low-cristobalite SiO₂(101) carrying 4.9 single silanol (≡Si–OH) sites per nm², etch step (*O)3Si(CF3) + HCl(g) → (*O)2SiCl(CF3) + *OH (HCl breaking the Si-O back bond), 1.63 nm² surface cell by r²SCAN+rVV10 (remark: not checked against measurements) => pre-reaction adsorption energy (negative = favorable) -0.42 eV, ΔE (separated reactants → product) 0.26 eV, reaction energy E_rxn of product formation at the best site located, referenced to infinitely separated reactants 0.06 eV
Si(111) whose top-layer Si atoms each carry one H, etch step (*Si)SiH3 + H2O(g) → *SiH + SiH3(OH)(g) (H2O breaking the last Si-Si back bond), 1.15 nm² surface cell by ωB97M-V//r²SCAN+rVV10 (remark: not checked against measurements) => pre-reaction adsorption energy, negative for a bound state -0.13 eV, net reaction energy including product desorption, relative to the separated reactants -0.51 eV, final-state energy before desorption, relative to the separated reactants -0.74 eV, energy to desorb the gaseous product 0.23 eV
clean Si(001)-(2×1), reaction AsH3(g) → AsH2* + H* (dissociative adsorption) at the two atoms of one dimer (bare Ge and bare Ge), 2.36 nm² surface cell by HSE06-D3(BJ)//r²SCAN+rVV10 (remark: not checked against measurements; the adsorbed state is at another site) => adsorption energy prior to reaction, negative for binding -1.17 eV
clean Si(001)-(2×1), reaction GeH4(g) → GeH3* + H* (dissociative adsorption; GeH3 goes to the Si atom and H to the As atom) at the two atoms of one dimer (bare Si and bare As), 2.36 nm² surface cell by r²SCAN+rVV10 (remark: not checked against measurements) => adsorption energy prior to reaction, negative for binding -0.09 eV, E_rxn at the most stable site found (product vs. separated reactants) -1.36 eV